Computed values

monoclinic zirconium dioxide, pair made of C on the O site and Si on the Zr site, charge -2, on the O site with 4 Zr at 2.15 to 2.27 Å, atom: Si with 3 O at 1.67 to 1.71 Å and 1 C at 1.81 Å, part of the defect by HSE06 ΔSCF on r2SCAN geometries (remark: such values missed their lab check; the frozen core may make Si's shifts 10 to 20% too large) → Si 2p binding energy minus that of silicon substituting for zirconium in charge state 0 -1.82 eV